Sc3SiTe2 (C2/m, monoclinic), Se_Te (site 2 of 3), 1 in 12 by DFT (LDA) → density of electronic states g(E) within roughly 0.4 eV on either side of the Fermi level 0.420 states/eV per atom